Computed values

At the r2SCAN level, orthorhombic indium gallium arsenide In₄GaAs₅ [Imm2, #44] shows an E_f of -0.40 eV/atom.
According to LDA, hexagonal Ag₄Pt₂InAl intermetallic [P6̄m2, #187] has an E_f of -0.18 eV/atom.
At the LDA level, tetragonal Pd₂Ag₂Zn intermetallic [I4/mmm, #139] shows an E_f of -0.30 eV/atom.
At the r2SCAN level, tetragonal copper mercury aluminum selenide CuHg₂AlSe₄ [I4̄, #82] shows an E_f of -0.51 eV/atom.
According to optB86b-vdW, hexagonal magnesium lanthanum cadmium phosphide Mg₂LaCdP₃ [P6₃/mmc, #194] (remark: doubtful: it includes the strain energy of another functional's geometry) has an E_f of -0.82 eV/atom.
According to HSE06, AcAg2BSe4 [I222] has an E_f of -0.86 eV/atom.
At the r2SCAN level, monoclinic HfTiSnPtSe₈ [P2/m, #10] (remark: doubtful: it includes the strain energy of another functional's geometry) shows an E_f of -0.86 eV/atom.
At the PET-MAD-S 1.6 (machine-learned potential) level, tetragonal SrMg₂Al₂ intermetallic [I4/mmm, #139] shows an E_f of -0.03 eV/atom.
At the LDA level, RuCo2Ag [P3m1] (remark: doubtful: it includes the strain energy of another functional's geometry) shows an E_f of 0.35 eV/atom.
According to MS-PBEl, tetragonal Cs₂POF₅ [I4mm, #107] has an E_f of -2.55 eV/atom.
At the LDA level, ZnNbPt2 [P4/mmm] shows an E_f of -0.68 eV/atom.
At the rev-vdW-DF2 level, monoclinic BaCaGeS₄ [P2₁/m, #11] shows an E_f of -1.55 eV/atom.
According to HSE06, triclinic Na₂HgGeTeSSe₂ [P1, #1] has an E_f of -0.64 eV/atom.
At the optB88-vdW level, trigonal HfTi₂SiC₄ [P3m1, #156] (remark: doubtful: it includes the strain energy of another functional's geometry) shows an E_f of -0.32 eV/atom.
According to PET-OMat-S (machine-learned potential), rhombohedral Al₄BAs₅ [R3m, #160] has an E_f of -0.26 eV/atom.
According to PBEsol, orthorhombic TaNbCN [Pmm2, #25] has an E_f of -0.81 eV/atom.